GGA-PBEsol gives chalcopyrite ZnSiN$_{2}$ (ε$_{biax}$ = -1% in the (110) plane) (remark: without LO-TO splitting) a highest zone-center phonon frequency of 894 cm-1.